r2SCAN predicts that orthorhombic NbLi3O4 [Pmn2_1] has a mean longitudinal polar phonon of 88 meV.

r2SCAN gives orthorhombic Co2C [Pnnm] a rms displacement at 298 K (Co, a) of 0.063 Å, a rms displacement at 298 K (Co, b) of 0.064 Å, a rms displacement at 298 K (Co, c) of 0.061 Å, a rms displacement at 298 K (C, a) of 0.072 Å, a rms displacement at 298 K (C, b) of 0.071 Å and a rms displacement at 298 K (C, c) of 0.060 Å.

r²SCAN+SOC gives electrons in CaP3 [P-1] (remark: The undoped crystal's own electrons and holes change the coefficient by 10 μV/K or more up to 10¹⁹ per cm³ at 300 K, up to 10¹⁹ at 600 K and up to 10²⁰ at 900 K, and the second set's often at heavier doping and lower temperature too. Those values hang on the gap, and on giving electrons and holes the same relaxation time. r2SCAN usually makes a gap too narrow. HSE06 gives these bands a gap of 0.33 eV) a highest power factor over relaxation time (300 K) of 1.4 ×10¹⁰ W/(m K² s), a highest power factor over relaxation time (600 K) of 6.8 ×10¹⁰ W/(m K² s) and a highest power factor over relaxation time (900 K) of 16 ×10¹⁰ W/(m K² s).

r2SCAN gives tetragonal SnCaO2S [P4mm] a static dielectric constant of 10.0.